## La₃Pt₂NiIn₃(10-10) (P-62m, hexagonal), 19.7 Å film
OFR2 results
work function: 2.8 eV

## HfTiNiSi₃(010) (Amm2, orthorhombic), 3.7 Å film
PBEsol results
work function: 4.3 eV